First-principles data

Compound; Space group; System; Method; Ionization energy [eV]
cubic NaAgO(110) surface; F-43m; 5.9 Å thick layer; PBE; 3.71
PbSnSSe; R3m; (11-20) surface, 10.5 Å film; WC; 4.29